| crystal | system | functional | remark | result |
|---|---|---|---|---|
| gaseous CH3CF3 | name: 1,1,1-trifluoroethane | r2SCAN-D4//ωB97X-D3(BJ) | this method's mean absolute error is over its lab check's limit | vertical ionization energy 13.12 eV |
| gaseous MoHF2 | name: difluorohydridomolybdenum | CCSD(T)//ωB97X-D3(BJ) | not checked against measurements | vertical ionization energy 9.35 eV; adiabatic ionization potential 9.00 eV; vertical electron affinity EA_v 0.87 eV; AEA 1.40 eV; VDE of the anion 2.11 eV |
| gaseous ZnEt2(SMe2) | name: (dimethyl sulfide)diethylzinc | ωB97M-V//ωB97X-D3(BJ) | not checked against measurements | vertical ionization energy 8.12 eV; adiabatic ionization potential 7.23 eV |
| gaseous ZnH(OtBu) | name: (tert-butoxo)hydridozinc | r2SCAN-D4//ωB97X-D3(BJ) | not checked against measurements | vertical ionization energy 9.08 eV; adiabatic ionization potential 8.70 eV |